Computed values

At the r²SCAN level, Mg3MnPd4 (No. 123) shows a Bader volume averaged over Mg sites of 5.5 Å³, a Bader volume averaged over Mn sites of 12.3 Å³ and a Bader volume averaged over Pd sites of 23.8 Å³.

At the r2SCAN+rVV10 level, C11H18Cl3N2NbO2 (No. 2) shows a Bader volume averaged over N sites of 12.2 Å³, a Bader volume averaged over H sites of 6.4 Å³, a Bader volume averaged over Nb sites of 11.3 Å³, a Bader volume averaged over C sites of 9.8 Å³, a Bader volume averaged over O sites of 11.1 Å³ and a Bader volume averaged over Cl sites of 31.8 Å³.

At the r²SCAN level, BaZn4Sn3 (No. 123) shows a Bader volume averaged over Ba sites of 28.0 Å³, a Bader volume averaged over Zn sites of 19.0 Å³ and a Bader volume averaged over Sn sites of 29.5 Å³.

According to r²SCAN, MnTh2N3 (No. 71) has a Bader volume averaged over Mn sites of 11.8 Å³, a Bader volume averaged over Th sites of 18.6 Å³ and a Bader volume averaged over N sites of 12.5 Å³.

According to r²SCAN, Na6OBr4 (No. 167) has a Bader volume averaged over Na sites of 9.7 Å³, a Bader volume averaged over O sites of 20.1 Å³ and a Bader volume averaged over Br sites of 45.5 Å³.

According to r2SCAN+rVV10, HI2 (No. 12) has a Bader volume averaged over H sites of 8.5 Å³ and a Bader volume averaged over I sites of 47.1 Å³.

According to r2SCAN+rVV10, MnPS4 (No. 2) has a Bader volume averaged over Mn sites of 10.6 Å³, a Bader volume averaged over P sites of 10.1 Å³ and a Bader volume averaged over S sites of 26.3 Å³.

According to r²SCAN, Ni6Pt (No. 12) has a Bader volume averaged over Ni sites of 10.6 Å³ and a Bader volume averaged over Pt sites of 15.9 Å³.

At the r²SCAN level, Y8P3Se4S (No. 166) shows a Bader volume averaged over Y sites of 15.6 Å³, a Bader volume averaged over P sites of 30.4 Å³, a Bader volume averaged over Se sites of 32.1 Å³ and a Bader volume averaged over S sites of 27.9 Å³.

According to r²SCAN, Hf4Ga2CN (P-3m1) has a Bader volume averaged over Hf sites of 13.7 Å³, a Bader volume averaged over Ga sites of 22.9 Å³, a Bader volume averaged over C sites of 13.6 Å³ and a Bader volume averaged over N sites of 12.1 Å³.

At the r²SCAN level, Sr4Zn2In (R-3m) shows a Bader volume averaged over Sr sites of 25.9 Å³, a Bader volume averaged over Zn sites of 48.0 Å³ and a Bader volume averaged over In sites of 44.8 Å³.

According to r2SCAN+rVV10, Cs2Zn3SnAs4 (No. 21) has a Bader volume averaged over Cs sites of 35.8 Å³, a Bader volume averaged over Zn sites of 15.2 Å³, a Bader volume averaged over Sn sites of 21.4 Å³ and a Bader volume averaged over As sites of 32.0 Å³.

According to r²SCAN, BaZnGa3 (No. 107) has a Bader volume averaged over Ba sites of 26.0 Å³, a Bader volume averaged over Zn sites of 19.2 Å³ and a Bader volume averaged over Ga sites of 21.7 Å³.

At the r²SCAN level, Ta3Ir4Ga (No. 47) shows a Bader volume averaged over Ta sites of 12.5 Å³, a Bader volume averaged over Ir sites of 18.7 Å³ and a Bader volume averaged over Ga sites of 11.4 Å³.

According to r²SCAN, Y2PdAg6 (No. 12) has a Bader volume averaged over Y sites of 15.0 Å³, a Bader volume averaged over Pd sites of 21.8 Å³ and a Bader volume averaged over Ag sites of 20.5 Å³.

At the r²SCAN level, Rb3TcH8 (I-42m) shows a Bader volume averaged over Rb sites of 28.1 Å³, a Bader volume averaged over Tc sites of 15.1 Å³ and a Bader volume averaged over H sites of 9.8 Å³.

At the r2SCAN+U level, CsBa2PuO5 (No. 71) shows a Bader volume averaged over Cs sites of 34.5 Å³, a Bader volume averaged over Ba sites of 25.3 Å³, a Bader volume averaged over Pu sites of 14.6 Å³ and a Bader volume averaged over O sites of 16.1 Å³.

At the r²SCAN level, La7In3N2 (No. 65) shows a Bader volume averaged over La sites of 25.5 Å³, a Bader volume averaged over In sites of 41.1 Å³ and a Bader volume averaged over N sites of 14.8 Å³.

At the r²SCAN level, CeNiAsO (No. 129) shows a Bader volume averaged over Ce sites of 17.9 Å³, a Bader volume averaged over Ni sites of 12.9 Å³, a Bader volume averaged over As sites of 21.9 Å³ and a Bader volume averaged over O sites of 12.4 Å³.

According to r²SCAN, Y2NiSn (No. 11) has a Bader volume averaged over Y sites of 17.4 Å³, a Bader volume averaged over Ni sites of 25.6 Å³ and a Bader volume averaged over Sn sites of 36.0 Å³.

According to r²SCAN, Sr2CaPd4Sb3 (No. 115) has a Bader volume averaged over Sr sites of 20.1 Å³, a Bader volume averaged over Ca sites of 13.9 Å³, a Bader volume averaged over Pd sites of 24.8 Å³ and a Bader volume averaged over Sb sites of 28.7 Å³.

At the r²SCAN level, Fe3Co (Pmma) shows a Bader volume averaged over Fe sites of 11.4 Å³ and a Bader volume averaged over Co sites of 11.8 Å³.

At the r2SCAN+U level, EuV(PO4)2 (C2/m) shows a Bader volume averaged over Eu sites of 16.9 Å³, a Bader volume averaged over V sites of 7.4 Å³, a Bader volume averaged over P sites of 2.8 Å³ and a Bader volume averaged over O sites of 14.6 Å³.

At the r²SCAN level, Sr3InAlO6 (No. 167) shows a Bader volume averaged over Sr sites of 16.0 Å³, a Bader volume averaged over In sites of 13.1 Å³, a Bader volume averaged over Al sites of 3.3 Å³ and a Bader volume averaged over O sites of 14.0 Å³.

At the r2SCAN+rVV10 level, C14H8S2 (No. 14) shows a Bader volume averaged over C sites of 11.0 Å³, a Bader volume averaged over H sites of 6.8 Å³ and a Bader volume averaged over S sites of 23.9 Å³.

According to r2SCAN+U, RbBaCrF6 (No. 74) has a Bader volume averaged over Rb sites of 28.6 Å³, a Bader volume averaged over Ba sites of 24.4 Å³, a Bader volume averaged over Cr sites of 7.5 Å³ and a Bader volume averaged over F sites of 16.3 Å³.

At the r²SCAN level, Ca3MgAg (No. 11) shows a Bader volume averaged over Ca sites of 19.6 Å³, a Bader volume averaged over Mg sites of 64.4 Å³ and a Bader volume averaged over Ag sites of 39.8 Å³.

At the r²SCAN level, Sr2Au4In3Ga (P-4m2) shows a Bader volume averaged over Sr sites of 20.4 Å³, a Bader volume averaged over Au sites of 29.1 Å³, a Bader volume averaged over In sites of 22.0 Å³ and a Bader volume averaged over Ga sites of 19.5 Å³.

At the r²SCAN level, La3Pd4Zn4 (No. 12) shows a Bader volume averaged over La sites of 22.7 Å³, a Bader volume averaged over Pd sites of 24.2 Å³ and a Bader volume averaged over Zn sites of 17.2 Å³.

At the r²SCAN level, W4Mn3 (P6/mmm) shows a Bader volume averaged over W sites of 16.5 Å³ and a Bader volume averaged over Mn sites of 11.3 Å³.

According to r²SCAN, La5In (No. 65) has a Bader volume averaged over La sites of 32.9 Å³ and a Bader volume averaged over In sites of 40.2 Å³.

According to r2SCAN+rVV10, SnAs2 (No. 55) has a Bader volume averaged over Sn sites of 23.4 Å³ and a Bader volume averaged over As sites of 28.9 Å³.